DFT results

Calculations on a neutral Ni vacancy in MgRuNiGa in F-43m (32-atom cell, from the pure elements) with MACE-MPA-0 (machine-learned potential) yield a ΔEf of 1.08 eV.
With HSE06, we obtain for Ag6AsPO8 in R3 (remark: doubtful) an optical absorption threshold at 10 per micron of 4.696 eV, a spectral reflectance at 589 nm of 9.430 %, a refractive index n (λ = 589 nm) of 1.886, an extinction coefficient at 589 nm of 0.010, a refractive index n (λ = 193 nm) of 2.171 and an extinction coefficient at 193 nm of 0.510.
Calculations on Au8CuGe2 in C2/m with PET-OMat-S (machine-learned potential) yield a wavenumber of the lowest-lying optical phonon at the Brillouin zone centre (negative if imaginary) of 20.22 cm^-1.
With LDA, we obtain for IrCo2Cu2Al5 in C2/m a density of electronic states g(E) within roughly 0.4 eV on either side of the Fermi level of 0.468 states/eV per atom.
With PET-OMat-S (machine-learned potential), we obtain for LaRh2B2N in I4/mmm a K0 of 193 GPa.
With SG4, we obtain for the (10-11) Ni2AuSn4 surface in R-3m (3.6 Å thick) (remark: doubtful: it includes the strain energy of another functional's geometry) an E_surf of 0.92 J m⁻².
With r2SCAN+D3(BJ), we obtain for Hf2Zr2NbS10 in P3m1 a lattice parameter a of 3.598 angstrom and a c lattice constant of 29.29 angstrom.
With r²SCAN, we obtain for Zn2Se3O in Pn-3m an E_form of 0.13 eV atom⁻¹.
Calculations on neutral Sc_Rh in YScRhNi in F-43m (supercell size: 32 atoms, reference: pure elements) with r²SCAN yield a ΔEf of 2.89 eV.
With PBEsol, we obtain for the (11-20) Ti4BiN2S surface in P-6m2 (6.4 Å thick) a computed Eg of 0.00 eV.
Calculations on neutral V_Se (site 2 of 7) in ordered Hf0.2Zr0.8Se1.4Te0.6 in P3m1 (45-site supercell) with HSE06+D3(BJ) yield a density of electronic states g(E) within roughly 0.4 eV on either side of the Fermi level of 0.256 states/eV per atom.
Calculations on MgZrZn2 in P4/mmm with r2SCAN+SOC yield an atomic volume of 17.7 A^3/atom.
Calculations on the (100) HfAgGe2 surface in P4/nmm (3.8 Å thick) with r2SCAN+SOC (remark: doubtful: it includes the strain energy of another functional's geometry) yield an E_surf of 1.32 J m⁻².
Calculations on In substituting for Ga (5-fold site) in LaGa6 in P4/nbm (1 in 24) with LDA yield a density of electronic states g(E) within roughly 0.4 eV on either side of the Fermi level of 0.240 states/eV per atom.
Calculations on V5GaGe2 in I4/mcm with PET-MAD-S 1.6 (machine-learned potential) yield a wavenumber of the lowest-lying optical phonon at the Brillouin zone centre (negative if imaginary) of 77.63 cm^-1.
With BLYP, we obtain for Se_S (site 1 of 2) in BaTi4S8 in R-3m (12.5% Se doping) a density of electronic states g(E) within roughly 0.4 eV on either side of the Fermi level of 0.574 states/eV per atom.
Calculations on the (10-10) surface of La3Rh2NiSn3 in P-62m (6.5 Å film) with r²SCAN yield a workfunction of 2.35 eV.
With HSE12, we obtain for Lu_Nb (12-fold site) in Nb5Se4 in I4/m (1 of 15 replaced) a density of electronic states g(E) within roughly 0.4 eV on either side of the Fermi level of 0.388 states/eV per atom.
Calculations on the (100) Zr2MoGe2 surface in P4/mbm (6.8 Å thick) with r²SCAN yield a workfunction of 3.95 eV.
Calculations on Ga2Al4P3As3 in Pm with r²SCAN yield a computed width of the largest electronic gap close to EF of 1.617 eV and a computed energy gap between occupied and unoccupied states of 1.617 eV.
Calculations on the (100) Cu2Zn3 surface in Fdd2 (8.7 Å thick) with BEEF-vdW yield a workfunction of 4.71 eV.
Calculations on S substituting for I (site 1 of 2) in RbKPb2I6 in R3 (1 in 18) with PBEsol yield a computed width of the largest electronic gap close to EF of 1.605 eV and a computed energy gap between occupied and unoccupied states of 0.000 eV.
With PBEsol+DMFT, we obtain for neutral V_O in Hg2NiTeO6 in R-3 (40-site supercell) (remark: not the ground state) a largest screened d-shell local moment in the paramagnetic phase of 1.884 Bohr magnetons and a largest instantaneous d-shell magnetic moment of 1.919 Bohr magnetons.
Calculations on ordered Ta1.5Nb0.5V3Si3 in Amm2 with vdW-DF2 yield a density of electronic states g(E) within roughly 0.4 eV on either side of the Fermi level of 0.739 states/eV per atom.
Calculations on Li3BiO4 in I-43m with AM05 yield an electron effective mass of 0.45 m0.
Calculations on Hg2GeTe4 in Fmm2 with HSE06 yield an atomic volume of 35.2 A^3/atom.
Calculations on a neutral O interstitial in Rh3Pt in I4/mmm (32-atom cell, Pt-rich) with MACE-MPA-0 (machine-learned potential) yield a ΔEf of 1.74 eV.
With r²SCAN, we obtain for neutral N_i in Hf5CrN6 in P2/m (24-site supercell) a density of electronic states g(E) within roughly 0.4 eV on either side of the Fermi level of 0.259 states/eV per atom, a spin polarization around the Fermi energy of -10.91 % and a total magnetic moment per cell of 4.577 Bohr magnetons.
Calculations on P_O (site 2 of 3) in double perovskite Ca3TeO6 (1 of 24 replaced) with DD-r2SCANH (remark: doubtful) yield a computed width of the largest electronic gap close to EF of 3.108 eV.
With HISS, we obtain for Re_Si in beta-Y2Si2O7 (1 of 6 replaced) (remark: doubtful) a computed width of the largest electronic gap close to EF of 3.124 eV.
With r²SCAN, we obtain for neutral V_Ba in BaZnIn3 in I4mm (25-site supercell) a density of electronic states g(E) within roughly 0.4 eV on either side of the Fermi level of 0.397 states/eV per atom.
With r²SCAN, we obtain for neutral O_i in Pt5In2 in Cccm (28-site supercell) a largest host-atom relaxation distance of 0.300 angstrom.